DFT results

Mo<sub>2</sub>CoNi (I4/mmm), (100) surface plane, 7.4 Å thick layer | SCAN+rVV10 | near-Fermi-level density of states (DOS, window half-width ≈ 0.2 eV): 0.794 states/eV per atom | near-E<sub>F</sub> spin polarization: 11.61 % | highest spin moment of any atom: 1.619 μB
Hf<sub>5</sub>MnRh<sub>4</sub> (P4/mmm), (110) surface plane, 9.0 Å thick layer | HSEsol (remark: doubtful) | near-Fermi-level density of states (DOS, window half-width ≈ 0.2 eV): 0.382 states/eV per atom
ZrNiCuAl (P-6m2), (11-20) surface plane, 10.3 Å thick layer | optPBE-vdW | near-Fermi-level density of states (DOS, window half-width ≈ 0.2 eV): 0.762 states/eV per atom
CoNi<sub>2</sub> (Immm), (001) surface plane, 3.7 Å thick layer | r2SCAN | near-Fermi-level density of states (DOS, window half-width ≈ 0.2 eV): 1.019 states/eV per atom | near-E<sub>F</sub> spin polarization: -73.82 % | highest spin moment of any atom: 1.966 μB
Ag<sub>3</sub>Al<sub>4</sub> (R-3m), (0001) surface plane, 15.2 Å thick layer | v2-sregTM | near-Fermi-level density of states (DOS, window half-width ≈ 0.2 eV): 0.381 states/eV per atom
Ru<sub>5</sub>Rh (C2/m), (100) surface plane, 12.3 Å thick layer | PBEsol | near-Fermi-level density of states (DOS, window half-width ≈ 0.2 eV): 1.004 states/eV per atom
V (Pm-3n), (001) surface plane, 6.5 Å thick layer | LDA | near-Fermi-level density of states (DOS, window half-width ≈ 0.2 eV): 1.682 states/eV per atom
SrCrF<sub>6</sub> (R-3m) | vdW-DF2 | near-Fermi-level density of states (DOS, window half-width ≈ 0.2 eV): 0.671 states/eV per atom | near-E<sub>F</sub> spin polarization: 100 % | highest spin moment of any atom: 1.867 μB
PtNi<sub>8</sub> (I4/mmm) | HSE06 | near-Fermi-level density of states (DOS, window half-width ≈ 0.2 eV): 0.332 states/eV per atom | near-E<sub>F</sub> spin polarization: -35.19 % | highest spin moment of any atom: 1.080 μB
W4Mo (I4/m), (100) surface, 10.6 Å film | HSE06 | near-Fermi-level density of states (DOS, window half-width ≈ 0.2 eV): 0.473 states/eV per atom
Ta<sub>4</sub>Cr (I4/m), (100) surface plane, 7.2 Å thick layer | r2SCAN | near-Fermi-level density of states (DOS, window half-width ≈ 0.2 eV): 1.054 states/eV per atom
Sc2Ti2Sn2O (I4/mmm), (100) surface, 6.2 Å film | LDA | near-Fermi-level density of states (DOS, window half-width ≈ 0.2 eV): 1.275 states/eV per atom
Nb4Au (C2/m), (001) surface, 5.4 Å film | LDA | near-Fermi-level density of states (DOS, window half-width ≈ 0.2 eV): 1.226 states/eV per atom
Y<sub>5</sub>Sc<sub>4</sub>Rh<sub>4</sub> (I4/m), (101) surface plane, 11.8 Å thick layer | r2SCAN | near-Fermi-level density of states (DOS, window half-width ≈ 0.2 eV): 0.816 states/eV per atom
Zr<sub>5</sub>Rh<sub>4</sub>Cu (P4/mmm) | HISS | near-Fermi-level density of states (DOS, window half-width ≈ 0.2 eV): 0.573 states/eV per atom
Ir4Co5 (I4/mmm), (100) surface, 7.7 Å film | optPBE-vdW | near-Fermi-level density of states (DOS, window half-width ≈ 0.2 eV): 1.421 states/eV per atom | near-E<sub>F</sub> spin polarization: -11.08 % | highest spin moment of any atom: 1.861 μB
Fe<sub>3</sub>Si<sub>4</sub> (C2/m) | r2SCAN+rVV10 | near-Fermi-level density of states (DOS, window half-width ≈ 0.2 eV): 0.442 states/eV per atom | near-E<sub>F</sub> spin polarization: -21.56 % | highest spin moment of any atom: 1.934 μB
BaPtZn (P6<sub>3</sub>/mmc), (11-20) surface plane, 4.4 Å thick layer | optB88-vdW (remark: doubtful) | near-Fermi-level density of states (DOS, window half-width ≈ 0.2 eV): 0.448 states/eV per atom
Al, slab cut parallel to the (10-11) plane, ca. 11 Å thick, outermost aluminum exchanged for copper | PBEsol | near-Fermi-level density of states (DOS, window half-width ≈ 0.2 eV): 0.375 states/eV per atom
WMo<sub>8</sub> (I4/mmm), (100) surface plane, 9.4 Å thick layer | HISS | near-Fermi-level density of states (DOS, window half-width ≈ 0.2 eV): 0.640 states/eV per atom
Zr2V3Ru (P63/mmc), (10-10) surface, 4.5 Å film | SG4 | near-Fermi-level density of states (DOS, window half-width ≈ 0.2 eV): 1.570 states/eV per atom
Ti4SnC2Se (P-6m2), (11-20) surface, 4.8 Å film | r2SCAN | near-Fermi-level density of states (DOS, window half-width ≈ 0.2 eV): 0.334 states/eV per atom
SrIrCuZn (R3m) | PBEsol | near-Fermi-level density of states (DOS, window half-width ≈ 0.2 eV): 0.449 states/eV per atom | Fermi velocity averaged over the Fermi surface: 4.755 10⁵ m/s | G<sub>VRH</sub>: 30.19 GPa | Young's modulus (Voigt–Reuss–Hill average): 79.43 GPa | single-crystal elastic constant C11: 174.2 GPa | single-crystal elastic constant C12: 80.73 GPa
TaCu<sub>2</sub>Al (P4/mmm), (110) surface plane, 10.1 Å thick layer | HSE06 | near-Fermi-level density of states (DOS, window half-width ≈ 0.2 eV): 0.426 states/eV per atom
Ba2In6Sn (P-3m1), (11-20) surface, 13.5 Å film | PBEsol | near-Fermi-level density of states (DOS, window half-width ≈ 0.2 eV): 0.433 states/eV per atom
Pt2Ni3Al5 (P4/mmm), (110) surface, 4.2 Å film | r2SCAN | near-Fermi-level density of states (DOS, window half-width ≈ 0.2 eV): 0.583 states/eV per atom
Ba2SrGa (P4/mmm), (110) surface, 14.5 Å film | PBEsol | near-Fermi-level density of states (DOS, window half-width ≈ 0.2 eV): 0.988 states/eV per atom
TaSn2 (P6422) | HSEsol+SOC | near-Fermi-level density of states (DOS, window half-width ≈ 0.2 eV): 0.401 states/eV per atom
MgIn2 (Cm), (010) surface, 8.4 Å film | PBEsol (remark: doubtful) | near-Fermi-level density of states (DOS, window half-width ≈ 0.2 eV): 0.430 states/eV per atom
YbAu<sub>2</sub>Si<sub>2</sub> (I4/mmm), (100) surface plane, 10.6 Å thick layer | HSE06 (remark: doubtful) | near-Fermi-level density of states (DOS, window half-width ≈ 0.2 eV): 0.337 states/eV per atom
Ti2Pd2In (P4/mbm) | r2SCAN+SOC | near-Fermi-level density of states (DOS, window half-width ≈ 0.2 eV): 0.718 states/eV per atom
Sr<sub>2</sub>Rh<sub>3</sub>Sb<sub>4</sub> (Fmmm), (001) surface plane, 13.3 Å thick layer | r2SCAN | near-Fermi-level density of states (DOS, window half-width ≈ 0.2 eV): 0.583 states/eV per atom